Calculated properties

crystal  functional  remark  on-terrace surface-diffusion hopping rate per path at 25 °C [s⁻¹]  on-terrace surface-diffusion hopping rate per path at 100 °C [s⁻¹]  on-terrace surface-diffusion hopping rate per path at 250 °C [s⁻¹]  on-terrace surface-diffusion hopping rate per path at 400 °C [s⁻¹]
single Ir adatom at an Ta-substituted B-type step of Ir(111), with every second edge atom replaced by Ta  transition-state theory on r²SCAN+rVV10  this method missed its lab check on barriers; the added element's arrangement is assumed  59000  2e+06  1.1e+08  1.1e+09